Compound, Symmetry, Case, lab value, Functional, Remark, Result
rhombohedral BiSbS₃, "R3m, #160", "free-standing 2D crystal, thickness of 2 layers", -, DFT (LDA), doubtful, ionization potential 6.06 eV
KSbS2, C2/c, -, -, DFT-PBE, -, mean atomic volume 31.2 Å^3/atom
tetragonal Sr₂ScVO₆, "I4/m, #87", -, -, DFT-PBEsol, -, static relative permittivity 135.3
trigonal ordered ZnS₀.₇₅Se₀.₂₅, "P3m1, #156", "neutral vacancy on the S sublattice (site 3 of 3), 32-atom supercell", -, HSE06@PBE, -, calculated width of the largest electronic gap close to E_F 1.902 eV; calculated E_LUMO − E_HOMO 1.902 eV
trigonal InGa₂PSb₂, "P3m1, #156", "(11-20) face, slab thickness = 8.7 Å", -, DFT-PBE, -, CBM depth below vacuum 3.92 eV
monoclinic ordered Hf₀.₅Ti₀.₅Si, "P2₁/m, #11", "(010) face, slab thickness = 5.6 Å", -, WC, -, density of electronic states g(E) within roughly 0.2 eV on either side of the Fermi level 0.516 states/eV per atom
YSc2N3, Immm, "C substituting for N (site 2 of 2), 16.7% C", -, WC, doubtful, total spin magnetic moment of the cell 0.001 Bohr magnetons; highest spin magnetic moment among all atomic sites 0.000 Bohr magnetons
tetragonal CsBr, "I4/mmm, #139", "S substitutional on Br, -1.5% biaxial strain in the (001) plane, 1/16 doping", -, DFT-PBE, -, total spin magnetic moment of the cell 1 Bohr magnetons
GaAlN2, Pmc21, "Hg substituting for Ga, 1 in 8", -, DFT-PBEsol, -, substitution energy 5.17 eV
monoclinic AgAl₅, "P2/m, #10", "(001) face, slab thickness = 6.9 Å", -, PBE+D3(BJ), doubtful: it includes the strain energy of another functional's geometry, specific surface energy 1.24 J/m^2
D022 VAl3, I4/mmm, "In substituting for Al (site 1 of 2), 1 in 27", -, DFT-PBE, -, substitution energy 1.24 eV
trigonal ordered In₀.₅Ga₀.₅Se, "P3m1, #156", "P substitutional on Se (site 3 of 4), 6.25% P substitution", -, PBE+D3(BJ), -, length of lattice vector a 3.906 angstrom; lattice parameter c 15.91 angstrom; avg. dopant–NN distance (3 neighbors) 2.365 angstrom; relative change in mean atomic volume -1.856 %
Pb₄S₃O, -, free-standing 2D crystal, -, DFT-PBE, doubtful, electron effective mass 1.11 mₑ
2H-MoTe₂, -, "free-standing 2D crystal, 1L nanosheet", "MoTe2 (P63/mmc): optical gap 1.1 eV (monolayer, direct)", rev-vdW-DF2, -, calculated band-gap energy 1.13 eV
rhombohedral AlBN₂, "R3m, #160", -, -, DFT-PBE, -, length of lattice vector a 2.861 angstrom; lattice parameter c 28.09 angstrom; theoretical density 3.292 g/cm^3; avg. NN distance r_NN 1.661 angstrom; separation of the closest pair of atoms 1.524 angstrom
orthorhombic ordered Ge₀.₅Si₀.₅O₂, "Cmmm, #65", "(010) face, slab thickness = 15.3 Å", -, DFT-r2SCAN, -, specific surface energy 1.28 J/m^2